{"compound": "RuCuGaAl", "space_group": "F-43m, cubic", "method": "MACE-MPA-0 (machine-learned potential)", "V/N [Å³ per atom]": 13}
{"compound": "InTaF6", "space_group": "R-3, rhombohedral", "method": "HSE06", "V/N [Å³ per atom]": 26}